| Compound | Space group | Theory | Result |
|---|---|---|---|
| Cs5Rb6NaO12 | #25 | MACE-MPA-0 (machine-learned potential) | highest zone-centre vibration of the computed cell 773.1 cm⁻¹ |
| Pb4Te3S | #221 | PBEsol | highest zone-centre vibration of the computed cell 93.60 cm⁻¹ |
| CoNiAsP | Pmm2 | PET-OMat-S (machine-learned potential) | highest zone-centre vibration of the computed cell 355.4 cm⁻¹ |
| Ag2AlF5 | P4/mmm | RPBE | highest zone-centre vibration of the computed cell 597.4 cm⁻¹ |
| Sc2SnGeSb2Te8 | #21 | PET-OMat-S (machine-learned potential) | highest zone-centre vibration of the computed cell 214.1 cm⁻¹ |
| Yb4S3O | Pm-3m | PBE | highest zone-centre vibration of the computed cell 290.2 cm⁻¹; hole mass (harmonic mean over directions) 0.632 m_e |
| Ga8Te4Se3S | #156 | PET-OMat-S+D3(BJ) (machine-learned potential) | highest zone-centre vibration of the computed cell 291.2 cm⁻¹ |
| Pb4Te3Se | Pm-3m | MACE-MPA-0 (machine-learned potential) | highest zone-centre vibration of the computed cell 73.88 cm⁻¹ |
| CdP2 (cadmium diphosphide) | #98 | LDA | highest zone-centre vibration of the computed cell 452.2 cm⁻¹ |
| TaVSb2O10 | #8 | MACE-MPA-0 (machine-learned potential) | highest zone-centre vibration of the computed cell 912.7 cm⁻¹ |
| Al2PAs | #156 | SevenNet-0 (machine-learned potential) | highest zone-centre vibration of the computed cell 379.4 cm⁻¹ |
| ZnCdTeSe | #25 | Stillinger-Weber (force field) | highest zone-centre vibration of the computed cell 301.6 cm⁻¹; energy of mixing from Cd2TeSe and Zn2TeSe in the P-4m2 structure 12.07 meV/atom |